Computed values

formula, symmetry, system, method, remark, result
Si1 Y1, P2_1/m, -, r²SCAN+SOC, -, volume 21.7 Å³/atom
La6 P2 Se3 Sn1, P-1, "S-on-Se substitution (SSe) (site 1 of 2), 1 in 9", r2SCAN meta-GGA, -, density of states within about 0.4 eV of the Fermi level 0.360 states/eV per atom
Cs3 O2 S2 V1 (100) surface, Imm2, 9.8 Å film, DFT (PBEsol), "doubtful: the cells may differ in a second way, such as a distortion that only some of them made, so their differences needn't come from the stated change", surface energy 0.15 J/m2
Ge1 Zr2 (101) surface, I4/mcm, 10.4 Å film, MS-B86bl, -, density of states within about 0.2 eV of the Fermi level 0.757 states/eV per atom
C2 Ca1 Co1 Fe1, I-4m2, -, DFT (PBEsol), -, formation energy -0.19 eV/atom
Ag1 Bi1 Mg1, F-43m, -, PET-OMat-S (machine-learned potential), -, volume 25.5 Å³/atom
Ba4 O3 S1, P-43m, -, r2SCAN meta-GGA, -, computed band gap 2.70 eV
LiZrRhSn, F-43m, "Ni substituting for Rh, 1 in 8", r2SCAN meta-GGA, -, net spin moment of the cell 1 μB; largest spin moment on one atom 0.152 μB
Mo8 Nb3 W1, Immm, -, r²SCAN+SOC, -, density of states within about 0.4 eV of the Fermi level 0.494 states/eV per atom
Al3 Ga5 N7 P1, Cm, "Sn-on-Al substitution (SnAl) (site 2 of 3), 1 in 6", HLE17, -, computed gap between filled and empty levels 0.000 eV
Cd1 Li2 S4 Si1, I-4, "vanadium-on-Si substitution, 1 in 4", r2SCAN meta-GGA, -, substitution energy 0.17 eV
La3RhAl3Ge2, P31m, "neutral Ge vacancy, 27-atom cell, from the pure elements", HSE06 hybrid DFT, doubtful: it includes the strain energy of another functional's geometry, formation energy 2.33 eV
Al1 Bi1 O6 Sr2 (100) surface, I4/m, 11.1 Å film, EV93, -, electron affinity 4.68 eV
Co6 Cu1 Ni3, Amm2, -, DFT (PBEsol), -, volume 10.5 Å³/atom
Mg2GeO4, Fd-3m, "Si substituting for O, 1 in 32", DFT (PBEsol), -, substitution energy 9.57 eV
WMoS2Se2, P2/m, "sheet, 1 layer", MS1, doubtful: it includes the strain energy of another functional's geometry, formation energy -0.67 eV/atom